{"formula": "amorphous In-Zn oxide (In:Zn = 2:1)", "case": "O atom (bonded to 2 In and 2 Zn; 3.36 Å from the defect) at an O vacancy holding one H (charge +1; as H on metal; the missing O was bonded to 3 In and 1 Zn; nearest metals Zn at 1.8 Å, In at 2.1 Å, In at 2.3 Å, In at 2.6 Å and In at 3.4 Å)", "xc": "DFT-r2SCAN", "remark": "such values missed their lab check; a learned potential made the glass", "quadrupole coupling C_Q of ¹⁷O [MHz]": 2.27, "field-gradient asymmetry η": 0.45}
{"formula": "Ga-Zn-O in the amorphous phase (Ga:Zn at. ratio 2:1)", "case": "Zn atom (bonded to 4 O; 2.66 Å from the defect) at interstitial H (charge -1; as a hydroxyl; nearest metals Zn at 2.6 Å, Zn at 2.6 Å, Zn at 2.6 Å, Zn at 2.7 Å and Zn at 2.7 Å)", "xc": "HSE06 on r2SCAN geometries", "remark": "such values missed their lab check; a learned potential made the glass; metals trap two of the electrons, and in HSE06 such forms are almost never as stable as charge +1; includes a lasting rearrangement of the glass", "quadrupole coupling C_Q of ⁶⁷Zn [MHz]": 16.8}
{"formula": "surface reaction BH3_ads → BH2_ads + H_ads on single-crystal Ru(10-11)", "xc": "harmonic transition-state theory on rev-vdW-DF2", "remark": "this method missed its lab check on barriers", "log10 of the forward rate constant in s⁻¹ (200 °C)": 12.8, "log10 of the forward rate constant in s⁻¹ (300 °C)": 12.9, "log10 of the forward rate constant in s⁻¹ (400 °C)": 13.1, "log10 of the backward rate constant in s⁻¹ (300 °C, per site at unit coverages)": 8.4, "log10 of the reaction probability per collision from the gas (300 °C)": 0.0}
{"formula": "Si(111), with one H on each top Si atom, after replacing 2.6 H per nm² by I", "case": "1.15 nm² cell", "xc": "r2SCAN+rVV10", "mean Bader charge (added I bonded to 1 Si) [e]": -0.54, "mean I-Si bond length (added I bonded to 1 Si) [Å]": 2.478}
{"formula": "amorphous In-Ga-Zn oxide (In:Ga:Zn = 5:1:3)", "case": "O atom (of a hydroxyl; neighbours In at 2.18 Å (which has 6 O), Zn at 2.20 Å (6 O), In at 2.25 Å (6 O); H at 0.978 Å; 0.98 Å from the defect) at interstitial H (charge +1; as a hydroxyl; nearest metals In at 2.6 Å, Zn at 2.6 Å, In at 2.6 Å, In at 2.6 Å and In at 2.7 Å)", "xc": "r2SCAN ΔSCF", "remark": "a learned potential made the glass; without the cell's charged background, about 0.2 eV higher per unit of positive charge", "core-level O 1s binding-energy shift (relative to its element's mean in the defect-free film) [eV]": 1.50}
{"formula": "clean Si-Co-Si trilayer-terminated CoSi2(111)", "case": "W atom (in F5W; bonded to 5 F, and to Co of the surface) of reacted WF6 (split into F5W (on Co and Si) and F (on Si)), θ = 0.91 nm⁻²", "xc": "PBEsol ΔSCF on r2SCAN+rVV10 geometries", "remark": "not checked against measurements; other products may be lower; less sure for a transition metal in a compound", "core-level W 4f7/2 binding-energy shift (relative to W bonded to 6 F in gaseous WF6, after adding the adsorbate-free surface's work function) [eV]": -6.34}
{"formula": "isolated neutral Cl–Ru diatomic system", "case": "lowest state identified, spin-unrestricted SCF", "xc": "scalar-relativistic Hartree-Fock", "remark": "unlike r2SCAN's", "net number of unpaired spins (2 Å apart)": 5}
{"formula": "wurtzite GaN", "sg": "P63mc", "case": "Cl on N's site, with the pure elements as reservoirs", "xc": "r2SCAN with HSE06 band edges", "remark": "not converged with the cell's size; not checked against measurements", "formation energy with Fermi level in mid gap [eV]": 1.36, "most stable charge with Fermi level in mid gap [e]": 2}
{"formula": "amorphous indium gallium zinc oxide with an atomic ratio of In:Ga:Zn = 10:1:1", "case": "In atom (bonded to 6 O; 3.72 Å from the defect) at interstitial H (charge -1; as H on metal; nearest metals In at 1.8 Å, In at 2.1 Å, In at 2.9 Å, In at 2.9 Å and In at 3.2 Å)", "xc": "DFT-r2SCAN", "remark": "such values missed their lab check, which had only other elements; a learned potential made the glass; usually not the lowest form at this charge", "quadrupole coupling C_Q of ¹¹⁵In [MHz]": -166, "field-gradient asymmetry η": 0.09}
{"formula": "β-trisilicon tetranitride", "case": "interstitial O atom, charge -1, spin 1/2, about Cs symmetry, nucleus: N with 3 Si at 1.70 to 1.77 Å, 2.52 Å from the atom with the most spin, mean of 2 alike", "xc": "DFT-HSE06", "remark": "this charge is never the stable one", "principal ¹⁴N hyperfine value (smallest in size) [MHz]": -0.74, "principal ¹⁴N hyperfine value (middle in size) [MHz]": -1.64, "principal ¹⁴N hyperfine value (largest in size) [MHz]": -1.68, "core-polarization part of the isotropic ¹⁴N hyperfine coupling [MHz]": -0.02}
{"formula": "aminated monoclinic HfO2(001) (3.8 bridging NH2/nm², 3.8 bridging OH/nm²) after adsorption of 5.7 HF/nm²", "case": "in-plane supercell area: 1.05 nm2", "xc": "HSE06//r2SCAN+rVV10", "remark": "a rebuilt layer, which a real surface needn't reach; the starting surface has a lower form", "highest occupied level of the slab (relative to vacuum) [eV]": -5.65, "lowest unoccupied level of the slab (relative to vacuum) [eV]": -0.65}
{"formula": "conversion of surface-bound TiCpCl3 and Al(CH3)2Cl to surface-bound TiCpCl2 and Al(CH3)2Cl2 on the aluminum-terminated (110) face of γ-phase TiAl", "xc": "optB88-vdW//rev-vdW-DF2", "remark": "the same calculation in rev-vdW-DF2 missed its lab check; the program warned about an electronic state; a lower minimum lies just before the saddle; only an estimate, as no saddle converged; further bonds break past the saddle", "activation barrier from the separately adsorbed reactants [eV]": 0.16}
{"formula": "Zn(C2H5)F adsorbed on the W(110) surface", "xc": "rev-vdW-DF2", "remark": "this method missed its lab check; an adsorbate has partly split", "adsorption energy (negative if bound) [eV]": -2.07, "formation energy (against Zn(s), CH4(g), HF(g) and H2(g)) [eV]": -0.31}
{"formula": "one added water molecule (whole or as two hydroxyls) in amorphous In-Ga-Zn oxide (In:Ga:Zn = 2:1:1)", "case": "at a site beside a void where it rests at charge 0 as two hydroxyls, with O bonded to Zn at 2.07 Å, In at 2.16 Å, In at 2.55 Å, and O bonded to Zn at 1.99 Å, In at 2.10 Å", "xc": "HISS", "remark": "a learned potential made the glass; not checked against measurements, and a related check on crystals missed; one site in one model; includes a lasting rearrangement of the glass", "energy as two hydroxyls less that as the whole molecule [eV]": -0.77}
{"formula": "gaseous AlF(NH2)", "case": "name: amidofluoroaluminium", "xc": "binary-encounter-Bethe (BEB) theory on Hartree-Fock orbitals with an ωB97M-V threshold", "remark": "not checked against measurements", "total electron-impact ionization cross section at 70 eV [Å²]": 6.15, "total electron-impact ionization cross section at 100 eV [Å²]": 6.07, "total electron-impact ionization cross section at 200 eV [Å²]": 4.95, "total electron-impact ionization cross section at 500 eV [Å²]": 3.00, "total electron-impact ionization cross section at 1000 eV [Å²]": 1.84}
{"formula": "an extra O atom in amorphous Ta75Si25", "case": "in one cell, at the highest saddle of the easiest endless path, with nearby atoms Ta 1.95, Ta 2.00, Ta 2.07 Å away", "xc": "DFT-r2SCAN", "remark": "a learned potential made the glass", "Bader charge of O [e]": -1.27, "rough partial volume of O [Å³]": 7.6, "largest displacement of a host atom (one of Ta) [Å]": 0.39}
{"formula": "amorphous indium gallium zinc oxide with an atomic ratio of In:Ga:Zn = 2:3:1", "case": "In atom (neighbours O at 2.08, 2.16, 2.21, 2.21, 2.22 and 2.22 Å; nearest metal In at 3.28 Å; 2.65 Å from the defect) at interstitial H (charge +1; as a hydroxyl; nearest metals Ga at 2.4 Å, In at 2.6 Å, In at 2.9 Å, Zn at 3.0 Å and Ga at 3.1 Å)", "xc": "LAK ΔSCF on r2SCAN geometries", "remark": "not checked against measurements; a learned potential made the glass; includes a lasting rearrangement of the glass; without the cell's charged background, about 0.2 eV higher per unit of positive charge", "core-level In 3d binding-energy shift (relative to its element's mean in the defect-free film) [eV]": -0.21}
{"formula": "cubic platinum dialuminide", "sg": "Fm-3m", "case": "fluorite structure, uniaxial tension along [111], all other stress components relaxed", "xc": "DFT-r2SCAN", "remark": "past the first instability in r2SCAN", "stiffness of the softest long-wavelength acoustic wave (at 17.5% tensile strain) [GPa]": 1.5, "stiffness of the softest long-wavelength acoustic wave (at 27.5% tensile strain) [GPa]": -9.5}
{"formula": "amorphous SiO2", "case": "reaction Si-O + NH3 → Si-NH2 + H-O of one molecule with one Si-O bond, at one 1.63 Å bond picked for a low transition state, with the attacked Si bonded to 4 O, and the leaving O to 2 Si at an angle of 143° to the bond", "xc": "rev-vdW-DF2 on r2SCAN+rVV10 geometries", "remark": "not checked against measurements; a learned potential made the glass; other bonds change too", "energy of the molecule beside the bond before it reacts (relative to the free gas and the empty glass) [eV]": -0.60}
{"formula": "3C-carborundum", "case": "silicon–carbon divacancy (V_Si–V_C), 3C polytype, charge 0, spin 1, about C3v symmetry, nucleus: Si with 4 C at 1.88 to 1.89 Å, 4.65 Å from the atom with the most spin, mean of 3 alike", "xc": "DFT-HSE06", "net spin on the atom (in its Voronoi cell) [electrons]": 0.003, "net p spin on the atom (in its PAW sphere) [electrons]": 0.001, "net d spin on the atom (in its PAW sphere) [electrons]": 0.001}
{"formula": "wurtzite ZnO with 4.17% Sr on the cation sublattice", "case": "fully relaxed Zn46Sr2O48 supercell, one special quasi-random structure", "xc": "DFT-r2SCAN", "remark": "not checked against measurements", "static permittivity perpendicular to c (at fixed strain)": 8.86, "static permittivity along c (at fixed strain)": 9.78}
{"formula": "gaseous AgBr", "case": "name: silver monobromide", "xc": "PBE0-D3(BJ)//ωB97X-D3(BJ)", "remark": "not checked against measurements", "vertical electron affinity [eV]": 1.47, "adiabatic electron affinity [eV]": 1.57, "anion vertical detachment energy [eV]": 1.67}
{"formula": "gas-phase reaction GeCl(NH2)3 → GeCl(NH2)2 + NH2", "xc": "a collision-limit estimate on CCSD(T)//PBE0-D3(BJ)", "remark": "not checked against measurements", "log10 of an upper bound on the high-pressure rate constant in s⁻¹ (200 °C)": -21.6, "log10 of an upper bound on the high-pressure rate constant in s⁻¹ (300 °C)": -14.5, "log10 of an upper bound on the high-pressure rate constant in s⁻¹ (400 °C)": -9.6}
{"formula": "interstitial fluorine impurity at the [1-10]-axis Σ9 (221) symmetric tilt boundary in NiAl (CsCl prototype)", "case": "solute coverage 1.35 atoms/nm²", "xc": "DFT-PBEsol", "remark": "not checked against measurements; a lower structure may exist", "segregation energy from the same sort of site in bulk NiAl (negative if bound) (most stable site) [eV]": -2.24}
{"formula": "the reaction CO2* → CO* + O* on Pt(111)", "xc": "RPBE//rev-vdW-DF2", "remark": "the reactant is unbound in this method, so this means little", "activation barrier from the adsorbed reactant [eV]": 1.67}
{"formula": "aqueous-phase reaction of GeH3-OH with F⁻ that breaks the Ge–O bond", "case": "microsolvated by 3 extra waters, 1 mol/L etchant, associative route", "xc": "LC-ωPBE-D3(BJ)/SMD//B3LYP-D4", "remark": "this method missed its lab check", "Gibbs energy of the reactant complex relative to the separated reactants (25 °C) [kJ/mol]": 31.1, "Gibbs energy of the intermediate relative to the separated reactants (adduct, 25 °C) [kJ/mol]": 45.4, "Gibbs energy of the product complex relative to the separated reactants (25 °C) [kJ/mol]": 45.7}
{"formula": "clean monoclinic ZrO2(-111) surface", "case": "Cl atom (in Cl3Hf; bonded to Hf, and to Zr of the surface; Cl-Hf 2.52 Å, Cl-surface Zr 2.73 Å) of the adsorbed product of the step HfCl4 → HfCl3* + Cl*, θ = 0.75 nm⁻²", "xc": "r2SCAN ΔSCF on r2SCAN+rVV10 geometries", "remark": "not checked against measurements; the product may have lower forms", "core-level Cl 2p3/2 binding-energy shift (relative to Cl bonded to Hf in gaseous HfCl4) [eV]": -2.38, "initial-state part of the Cl 2p3/2 shift (relative to Cl bonded to Hf in gaseous HfCl4) [eV]": -1.07, "final-state (screening) part of the Cl 2p3/2 shift (relative to Cl bonded to Hf in gaseous HfCl4) [eV]": -1.31}
{"formula": "O vacancy near the interface of HfO2/SiO2 on the (001) surface of Si", "case": "0.1 Å into the amorphous HfO2 from interface 2, the first interface of SiO2 with HfO2, total charge +1, reaction: H in the O vacancy → the vacancy + H on a nearby anion", "xc": "DFT-r2SCAN", "remark": "one path at one site in one model; the products have a lower arrangement; only H's modes are counted, with one too many at the saddle; not checked against measurements", "zero-point correction to the forward barrier (with hydrogen) [eV]": -0.021, "zero-point correction to the forward barrier (with deuterium) [eV]": -0.015, "zero-point correction to the reverse barrier (with hydrogen) [eV]": -0.093, "zero-point correction to the reverse barrier (with deuterium) [eV]": -0.066, "zero-point correction to the reaction energy (with hydrogen) [eV]": 0.072, "zero-point correction to the reaction energy (with deuterium) [eV]": 0.051}
{"formula": "a-TiO2", "case": "one H2 molecule, at the minimum-energy site of one simulation cell, centre 2.57 Å from the closest atom of the guest-free glass, closest contact H···O = 2.33 Å", "xc": "r2SCAN+rVV10", "remark": "not checked against measurements; a learned potential made the glass", "solution energy (from the free gas, negative if bound) [eV]": -0.01, "zero-point correction to the solution energy [eV]": 0.10}
{"formula": "NH3 adsorbed on the Mo(110) surface", "xc": "rev-vdW-DF2", "shortest bond from adsorbate N to surface Mo [Å]": 2.30, "N-H bond length within the adsorbate [Å]": 1.02}
{"formula": "isolated neutral He–Pt diatomic system", "case": "minimum-energy electronic state among those found", "xc": "scalar-relativistic r2SCAN", "highest occupied orbital energy (0.8 Å apart) [eV]": -6.52, "highest occupied orbital energy (0.9 Å apart) [eV]": -6.35, "highest occupied orbital energy (1 Å apart) [eV]": -6.17, "highest occupied orbital energy (1.1 Å apart) [eV]": -5.97, "highest occupied orbital energy (1.2 Å apart) [eV]": -5.76, "highest occupied orbital energy (1.3 Å apart) [eV]": -5.56}
{"formula": "the gas-phase ligand exchange IrCp(CO)2 + AlH3 → IrH(CO)2 + AlH2Cp", "xc": "PW6B95-D3(BJ) on a saddle from the learned potential OrbMol-v2", "remark": "not checked against measurements; DFT didn't confirm this saddle", "transition-state electronic energy relative to the separated reactants (singlet path, step 2 of 2) [kJ/mol]": -39.9}